DFT (PBEsol) run on Pt3S2Se4 [C2/m], (010) surface, 7.4 Å film finished: calculated band-gap energy = 0.00 eV
DFT (r2SCAN) run on Ta₂NbN₃ [P6̄2c, no. 190], neutral N interstitial (Nᵢ), 36-atom cell finished: D(E) averaged from about 0.4 eV below to about 0.4 eV above EF = 0.086 states/eV per atom